A Zr atom (in C7H12NOZr; bonded to O, N and 5 C, and to 2 O of the surface) of the adsorbed product of the step O-Zr(C5H5)(NMe2)2* + H2O → O-Zr(C5H5)(NMe2)(OH)* + HNMe2 (earlier: ZrCp(NMe2)3 binds at O-H and loses NMe2 as HNMe2) on amorphous InGaZnO4 with 6.9 OH per nm² (coverage 0.86 per nm²) was studied in r2SCAN ΔSCF on r2SCAN+rVV10 geometries (remark: not checked against measurements; one small patch, and a learned potential made the glass; the surface is metastable, as it has a lower form; the product may have lower forms; less sure for a transition metal in a compound), where its shift in Zr 3d5/2 binding energy from Zr bonded to 3 N and 5 C in gas-phase ZrCp(NMe2)3 equals 0.52 eV, its initial-state part of the Zr 3d5/2 shift (relative to Zr bonded to 3 N and 5 C in gaseous ZrCp(NMe2)3) equals 1.17 eV and its final-state (screening) part of the Zr 3d5/2 shift (relative to Zr bonded to 3 N and 5 C in gaseous ZrCp(NMe2)3) equals -0.65 eV.
Within PBEsol ΔSCF on r2SCAN+rVV10 geometries, a surface Zr atom (bonded to 6 O, and to Cl of the adsorbate; 1.4 Å below the adsorbate-free surface's top heavy atom; one of 3 alike) beside intact adsorbed Si2Cl6 on clean monoclinic ZrO₂(1̄11) surface (θ = 0.75 nm⁻²) (remark: its lab check passed, but had no case like this; at best metastable, as a reacted form is lower; less sure for a transition metal in a compound) is found to have a Zr 3d5/2 CLS relative to the substrate component of 0.05 eV.
A Zr atom (in C9H17N2Zr; bonded to 2 N and 5 C, and to O of the surface) of the adsorbed product of the step O-H* + ZrCp(NMe2)3 → O-Zr(C5H5)(NMe2)2* + HNMe2 on hydroxylated bixbyite In₂O₃(111) surface with 3.4 bridging OH groups per nm² (θ = 0.56 nm⁻²) was studied in PBEsol ΔSCF on r2SCAN+rVV10 geometries (remark: not checked against measurements; the product may have lower forms; less sure for a transition metal in a compound), where its shift in Zr 3d5/2 binding energy from Zr bonded to 3 N and 5 C in gas-phase ZrCp(NMe2)3 equals -0.04 eV.
A Zr atom (in C6H18N3Zr; bonded to 3 N, and to 2 O of the surface) of the adsorbed product of the step O-H* + Zr(NMe2)4 → O-Zr(NMe2)3* + HNMe2 on Ta₂O₅ (amorphous, 4.7 surface OH per nm²) (θ = 0.79 nm⁻²) was studied in PBEsol ΔSCF on r2SCAN+rVV10 geometries (remark: not checked against measurements; one small patch, and a learned potential made the glass; the surface is metastable, as it has a lower form; the product may have lower forms; less sure for a transition metal in a compound), where its Zr 3d5/2 binding energy shift referenced to Zr bonded to 4 N in gas-phase tetrakis(dimethylamido)zirconium equals 0.08 eV.
A Zr atom (in C6H18N3Zr; bonded to 3 N, and to Ge of the surface) of the adsorbed product of the step Ge-H* + Zr(NMe2)4 → Ge-Zr(NMe2)3* + HNMe2 on H–Ge(100)(2×1) with one Ge–H bond per dimer atom (θ = 0.78 nm⁻²) was studied in r2SCAN ΔSCF on r2SCAN+rVV10 geometries (remark: not checked against measurements; the product may have lower forms; less sure for a transition metal in a compound), where its Zr 3d5/2 binding energy shift referenced to Zr bonded to 4 N in gas-phase tetrakis(dimethylamido)zirconium equals -0.12 eV, its initial-state part of the Zr 3d5/2 shift (relative to Zr bonded to 4 N in gaseous Zr(NMe2)4) equals 1.40 eV and its final-state (screening) part of the Zr 3d5/2 shift (relative to Zr bonded to 4 N in gaseous Zr(NMe2)4) equals -1.52 eV.
A Zr atom (in C6H17N3Zr; bonded to 3 N, and to 2 O of the surface) of the adsorbed product of the step O-Zr(NMe2)3* + H → O-Zr(NMe2)2(NMeCH2)* + H2 (earlier: Zr(NMe2)4 binds at O-H and loses NMe2 as HNMe2) on α-cristobalite SiO₂(101) surface with 4.9 single silanol groups per nm² (θ = 0.61 nm⁻²) was studied in r2SCAN ΔSCF on r2SCAN+rVV10 geometries (remark: not checked against measurements; the product may have lower forms; less sure for a transition metal in a compound), where its Zr 3d5/2 binding energy shift referenced to Zr bonded to 4 N in gas-phase tetrakis(dimethylamido)zirconium equals 0.48 eV, its initial-state part of the Zr 3d5/2 shift (relative to Zr bonded to 4 N in gaseous Zr(NMe2)4) equals 1.26 eV and its final-state (screening) part of the Zr 3d5/2 shift (relative to Zr bonded to 4 N in gaseous Zr(NMe2)4) equals -0.78 eV.